Calculated properties

MACE-MPA-0 (machine-learned potential) gives ZrCo5 (space group No. 65) a lowest optical-branch frequency at the BZ center (negative for an imaginary mode) of 101.0 cm-1.

MACE-MPA-0 (machine-learned potential) predicts that Sr2UP2O10 (space group No. 12) has a lowest optical-branch frequency at the BZ center (negative for an imaginary mode) of -52.72 cm-1.

MACE-MPA-0 (machine-learned potential) gives Au9Zn2 (space group No. 12) a lowest optical-branch frequency at the BZ center (negative for an imaginary mode) of 32.40 cm-1.

MACE-MPA-0 (machine-learned potential) predicts that VMo2O8 (space group No. 164) (remark: doubtful: it relaxed to a cell whose proportions differ from the given one's by over 8%) has a lowest optical-branch frequency at the BZ center (negative for an imaginary mode) of 37.72 cm-1.

r2SCAN meta-GGA gives EuAgTeF (space group P4/nmm) a lowest optical-branch frequency at the BZ center (negative for an imaginary mode) of 47.64 cm-1.

GGA-PBEsol predicts that Ti3VRh4 (space group No. 139) has a lowest optical-branch frequency at the BZ center (negative for an imaginary mode) of -98.50 cm-1.

SG4 gives Pt5ZnSi (space group No. 123) a lowest optical-branch frequency at the BZ center (negative for an imaginary mode) of 63.66 cm-1.

SevenNet-l3i5 (machine-learned potential) predicts that RhPdBi (space group No. 129) has a lowest optical-branch frequency at the BZ center (negative for an imaginary mode) of 62.65 cm-1.

MACE-MPA-0 (machine-learned potential) predicts that Sr2CuN2O8 (space group No. 12) has a lowest optical-branch frequency at the BZ center (negative for an imaginary mode) of 70.49 cm-1.

DFT-LDA predicts that CH4 (space group I-43m) (at 1 GPa) (remark: doubtful: the pseudopotential, basis or grid may have caused an error) has a lowest optical-branch frequency at the BZ center (negative for an imaginary mode) of 256.6 cm-1.

PET-OMat-S (machine-learned potential) predicts that Eu2YAl6Ge6 (space group No. 162) has a lowest optical-branch frequency at the BZ center (negative for an imaginary mode) of 69.82 cm-1.

rVV10 predicts that SnBiAs2 (space group No. 160) has a lowest optical-branch frequency at the BZ center (negative for an imaginary mode) of 24.86 cm-1.